DFT results

- BaBiSnF7 in R-3: DFT-r2SCAN magnetic moment per atom 0.00 μB per atom
- Ga6Fe6Lu in Immm, no. 71: DFT-r2SCAN magnetic moment per atom 1.00 μB per atom
- Al2Mn3ReGe2 in P-4m2, no. 115: DFT-r2SCAN magnetic moment per atom 0.20 μB per atom
- Mn2GeTaSe6 in P312, no. 149: r²SCAN+rVV10 (remark: the magnetic order is undecided) magnetic moment per atom 0.08 μB per atom
- AlDy2KO5 in I4/mcm, no. 140: DFT-r2SCAN (remark: 4f moments left out) magnetic moment per atom 0.00 μB per atom
- La2Yb2Te5 in Pnma: r²SCAN+rVV10 (remark: the magnetic order is undecided) magnetic moment per atom 0.02 μB per atom
- MgY2O4 in Pnma, no. 62: DFT-r2SCAN magnetic moment per atom 0.00 μB per atom
- PtNi2O4 in P4_122, no. 91: r²SCAN+U magnetic moment per atom 0.00 μB per atom